DFT results

Compound	Space group	Case	Functional	Remark	Result
orthorhombic NaO$_7$S$_2$Ta	Cmcm	-	r²SCAN+D3(BJ)	-	average volume per atom 13.4 A^3/atom
trigonal AlCr$_7$FeTa$_3$	P3m1	-	HSE06	-	N(E) within ~0.4 eV of E$_F$ 0.583 states/eV per atom
monoclinic Se$_4$TeZn	P2/c	-	PET-OMAD-S (machine-learned potential)	without LO-TO splitting	ω$_{max}$(Γ) 262 cm⁻¹
rhombohedral strontium zincate	R$\bar{3}$m	biaxially strained by -1% in the (10$\bar{1}$0) plane	r2SCAN	-	directionally averaged hole effective mass (harmonic mean) 1.386 m_e; strain energy 1.683 meV atom⁻¹; mean in-plane stress (negative in compression) -1.363 GPa
monoclinic CsNaS$_2$Zn	C2/c	uniaxial [100] strain of +3%, laterally clamped	vdW-DF2	-	calculated smallest direct gap 2.373 eV
PdAg2Zn2	R-3m	-	PBEsol+SOC	-	average volume per atom 14.9 A^3/atom
orthorhombic Mg$_3$Se$_2$Te	Immm	-	LDA	doubtful: it includes the strain energy of another functional's geometry	ΔE$_f$ -1.11 eV/atom
orthorhombic Co$_5$Ir$_3$Rh	Imm2	-	MACE-MPA-0 (machine-learned potential)	-	average volume per atom 12.7 A^3/atom
tetragonal BaCu$_2$P$_2$	P4/nmm	(001) biaxial strain, ε$_∥$ = +3%, ε$_⊥$ = 0	r2SCAN	-	N(E) within ~0.2 eV of E$_F$ 0.409 states/eV per atom; mean in-plane stress (negative in compression) 5.078 GPa
monoclinic CaPb$_2$SSnTe$_3$	Pm	-	HSE06	-	effective mass of electrons 0.30 m_e
hexagonal zirconium disulphide	P6$_3$mc	-	r²SCAN+rVV10	-	effective mass of electrons 0.71 m_e
hexagonal PbPd$_2$	P6$_3$/mmc	-	HSE06	-	calculated E$_g$ 0.00 eV